gaseous Si2F6, name: hexafluorodisilane
functional: binary-encounter-Bethe (BEB) theory on G0W0 levels//ωB97X-D3(BJ)
remark: this method missed its lab check
total electron ionization (EI) cross-section maximum: 10.9 Å²

(101) α-cristobalite SiO2 bearing 4.9 OCH3 groups per nm², etch step (*O)3Si(OCH3) + HF(g) + NH3(g) → (*O)2SiF(OCH3) + *OH + NH3(g) (HF breaking the Si-O back bond, with NH3 as the proton's relay), 1.63 nm² surface cell
functional: RPBE//r2SCAN+rVV10
remark: not checked against measurements
total binding energy of the two coadsorbed reactants relative to the free molecules and surface (negative if bound): -0.32 eV
energy of reaction for infinitely separated reactants and products: 1.23 eV
net energy change from separated reactants to separated products at the best site located: 0.20 eV
reaction energy ΔEr (free reactants to adsorbed products, desorption excluded): 1.22 eV

(0001)-cut slab of B4 (wurtzite, P63mc) AlN with 7 cationic layers and vacuum on both sides, 2×2 lateral cell, 3 adsorbed OH⁻ on the positive polar face and 3 H⁺ on the negative one, 1 In on Al sites per 33 Å² in the first cation layer of the positive face
functional: r2SCAN+rVV10
remark: not checked against measurements
solution energy (taking up wurtzite InN and giving off wurtzite AlN): -0.490 eV per In

4H-carborundum, Cl_C-B_Si, ground-state structure at each charge state q
functional: DFT (r2SCAN)
remark: not checked against measurements
relaxation volume ΔV_rel of the +1 charge state, Fermi energy at the valence band edge: 4.6 Å³
relaxation volume in charge state +1 with the Fermi level at the conduction band minimum: 4.9 Å³
∂E^f/∂ε_biax, (001) plane, tensile ε > 0, q = +1, EF = VBM: -190 meV/%
rate of change of the formation energy with uniaxial-stress tensile strain along [100], q = +1, Fermi energy at the valence band edge, lowest value over orientations: -102 meV/%
max. dE_f/dε over orientations (uniaxial stress ∥ [100], tensile ε > 0, q = +1, EF = E_VBM): -41 meV/%

β-Si3N4(0001) with 6.0 Cl and 6.0 NH per nm², etch step (*N)SiCl3 + HCl(g) + H2O(g) → *NH + H2O(g) + SiCl4(g) (HCl breaking the last Si-N back bond, with H2O as the proton's relay; once the site has reacted with 2 HCl), 1.50 nm² cell
functional: HSE06-D3(BJ)//r2SCAN+rVV10 with a ωB97M-V cluster correction
remark: not checked against measurements; includes the strain of a crowded layer
total binding energy of the two coadsorbed reactants relative to the free molecules and surface (negative if bound): -0.59 eV
energy of reaction for infinitely separated reactants and products: -0.90 eV
reaction energy ΔEr (free reactants to adsorbed products, desorption excluded): -1.77 eV
product desorption energy (total for both gas molecules): 0.87 eV

bilayer of a-HfO2 on top of a-InGaZnO4, O atom (bonded to 1 H at 1.01 Å, 2 In at 2.13 to 2.30 Å and 1 Hf at 2.49 Å; bonded to the added H; 1.1 Å into the amorphous InGaZnO4 from the interface) at Hf on Ga's site with added H (charge +2; 2.3 Å into the amorphous InGaZnO4 from the interface) in a stack
functional: r2SCAN ΔSCF on HSE06 geometries
remark: atoms' shifts narrowly missed their lab check; one small model of the interface; includes a wider rearrangement of the stack
change in the same atom's O 1s binding energy on introducing the defect: 1.73 eV

Hf-doped α-Ga2O3 (space group R-3c), 1.56% Hf on the Ga sublattice, 6.5×10²⁰ cm⁻³, neutral dopants in a periodic supercell, undoped r2SCAN lattice parameters, without SOC
functional: LAK on r2SCAN geometries
remark: the same calculation in HSE06 missed its lab check
electron optical mass (pristine host, rigid-band model, same carrier concentration): 0.377 m₀
bare plasma frequency ωp of the pristine host under rigid-band n-type doping to the same carrier density: 1.54 eV

aqueous equilibrium [Pb(HO2)(H2O2)(OH)(H2O)] + HO2⁻ ⇌ [Pb(HO2)3]⁻ + 2 H2O, ligand, in any protonation state: peroxide
functional: ωB97M-V/SMD//B3LYP-D4 with 12 explicit outer waters
remark: this method missed its lab check; the method's mean absolute error on like measurements is 2.5 log units
lg K for complex formation at 25 °C: 2.1
standard Gibbs free energy of reaction at 25 °C: -11.9 kJ/mol